First-principles data

Calculations on the reaction Hf(NMe2)4 → HfC8H24N4(H)* (in which the surface's O-H bond parts, with what it took from the surface in brackets; Hf(NMe2)4 = tetrakis(dimethylamido)hafnium) at a full inhibitor layer of pinacolborane (bound by HBpin + H* → BC6H12O2* + H2; 3.3 per nm²), less one molecule per cell, on amorphous HfO$_{2}$ surface with an OH density of 6.7 nm⁻² (1.19 nm² cell, gas at 10 Pa) with transition-state theory on r2SCAN+rVV10 (remark: not checked against measurements; one patch of a glass that a learned potential made; with estimated vibrations) yield a log10 of the prefactor of the reaction from the adsorbed state in s⁻¹ (250 °C) of 9.9.